Calculated properties

SCAN gives K3NaCr2O8 (space group P-3m1) (at 6 GPa) a calculated smallest direct gap of 3.165 eV. As measured, unstrained BeAl2O4 (Pnma) has a band gap of 9.0 eV (approximate value). HSE06@PBE predicts that beryllium aluminate (BeAl2O4) (space group Pnma) (sheared by +3.38% between the [001] and [100] axes) has a calculated smallest direct gap of 7.930 eV. When unstrained ZnSnP2 (chalcopyrite, I-42d) is measured, the band gap is 1.45 eV. PBEsol gives chalcopyrite-type zinc tin phosphide (+2.4% equibiaxial strain in (100), other strain components zero) a calculated smallest direct gap of 0.501 eV. PBE0@PBE gives ordered GeSe0.5Te0.5 (space group Cm) (ε_biax = +2% in the (010) plane) a calculated smallest direct gap of 1.598 eV. r2SCAN gives HfTiO4 (space group Pmc21) (+0.75% biaxial strain in the (100) plane) a calculated smallest direct gap of 3.502 eV. HSE06@PBE gives WGeO4 (space group P2/c) a calculated smallest direct gap of 3.421 eV. HSE06@PBE predicts that a 2D slab of ordered MoSe0.5S1.5 (uniaxial strain of -1.2% parallel to the shortest primitive vector) has a calculated smallest direct gap of 2.326 eV. r2SCAN predicts that Al2NP (space group P-6m2) has a calculated smallest direct gap of 1.666 eV. WC predicts that TaNbO5 (space group Pmn21) has a calculated smallest direct gap of 2.882 eV. RPBE gives In2AlGaO6 (space group Cm) (-4.5% biaxial strain in the (100) plane) a calculated smallest direct gap of 1.829 eV. GW (G₀W₀@PBE) gives GaSc2N3 (space group P3m1) (P3m1 chemical order, 17% hetero-pairs) a calculated smallest direct gap of 3.356 eV. HSEsol predicts that ordered Sn0.2Si0.8 (space group Cm) (ε_biax = +2.4% in the (001) plane) has a calculated smallest direct gap of 0.643 eV. HSE06 gives Si2GeSn (space group P-4m2) (-1.5% biaxial strain in the (001) plane) a calculated smallest direct gap of 0.877 eV. HSE06@PBE predicts that sodium bifluoride (NaHF2) (space group R-3m) has a calculated smallest direct gap of 9.091 eV. GW (G₀W₀@PBE) predicts that HfAl2BaO6 (space group P4/mmm) has a calculated smallest direct gap of 4.037 eV. Measurements on NaSbSe2 (Fm-3m) find a band gap of 1.3 eV (298 K, approximate). HSE06 predicts that NaSbSe2 (space group R-3m) has a calculated smallest direct gap of 1.428 eV. HSE03 gives ordered Ge0.875Si0.125 (space group P3m1) a calculated smallest direct gap of 0.387 eV. r2SCAN+rVV10 predicts that Al6N3PAs2 (space group Cm) (ε_[001] = -4.5%, uniaxial) has a calculated smallest direct gap of 0.678 eV. GW (G₀W₀@PBEsol) gives ordered GeS0.5Se0.25Te0.25 (space group Pm) (ε_biax = +3% in the (001) plane) a calculated smallest direct gap of 1.109 eV. In the lab, La2O3 (C-form, Ia-3) shows an optical gap of 5.6 eV (film, onset of strong absorption, UV absorption edge). revPBE gives hexagonal La2O3 (space group P-3m1) (+3% biaxial strain in the (0001) plane, other dimensions held) a calculated smallest direct gap of 3.978 eV. PBE gives NaSi (space group C2/c) (+0.8% biaxial strain in the (001) plane) a calculated smallest direct gap of 1.284 eV. HSEsol predicts that In3GaSe3S (space group P3m1) (-1.5% biaxial strain in the (0001) plane) has a calculated smallest direct gap of 1.401 eV. r2SCAN predicts that Zn2STe (space group Cm) has a calculated smallest direct gap of 0.985 eV. HSEsol gives ordered Al0.5Ga0.5N (space group P3m1) a calculated smallest direct gap of 3.969 eV.